Task: estimate the r2SCAN result for tetragonal YZrCo4Sn2 (space group P4/mmm).
Answer: ΔHf -0.32 eV/atom

Q: What does PBE give for cubic Ta2TcFe (space group Fm-3m)?
A: The ΔHf is -0.29 eV/atom.

Q: What does r2SCAN give for zinc oxide (ZnO)?
A: The ΔHf is -1.63 eV/atom.
In experiments on it, the formation enthalpy is -350.5 kJ/mol (hexagonal, 298 K).

Q: What does r2SCAN+U give for triclinic PdVF6 (space group P-1)?
A: The ΔHf is -2.42 eV/atom.

Q: What does r2SCAN give for LuYMgCd (space group F-43m)?
A: The ΔHf is -0.21 eV/atom.

Q: What does r2SCAN give for trigonal CrZrS2 (space group P-3m1)?
A: The ΔHf is -1.32 eV/atom.

Task: estimate the r2SCAN result for tetragonal CeHgAsN (space group P4/nmm).
Answer: ΔHf -0.87 eV/atom

Q: What does r2SCAN give for orthorhombic TmMn6Ga6 (space group Amm2)?
A: The ΔHf is -0.28 eV/atom.

Task: estimate the PBE result for tetragonal Re4PdAl3 (space group P4/mmm).
Answer: ΔHf -0.39 eV/atom

Task: estimate the rev-vdW-DF2 result for orthorhombic AcTe2S (space group Cmcm).
Answer: ΔHf -1.37 eV/atom

Q: What does r2SCAN+rVV10 give for CsLiS (space group Cmce)?
A: The ΔHf is -1.41 eV/atom.

Task: estimate the r2SCAN result for hexagonal Pt2SnSb (space group P-6m2).
Answer: ΔHf -0.53 eV/atom